[r2SCAN+rVV10] ZrO₂(-111) (monoclinic phase, bare surface), ligand transfer O* + COCl2 → O-COCl* + Cl*, which hands Cl to a top Zr atom (originally bonded to 6 O), 1.33 nm² surface cell: Bader charge of the reacting Zr atom at the transition state = 2.66 e, Bader charge of the reacting O atom at the transition state = -1.21 e, Bader charge of the reacting C atom at the transition state = 1.41 e, Bader charge of the reacting Cl atom at the transition state = -0.17 e